{"compound": "Ca4CoHf5Ti5TaO28", "space_group": "No. 1", "method": "G0W0 from r²SCAN, before the exciton", "calculated fundamental gap from G0W0 without electron–hole interaction [eV]": 3.38}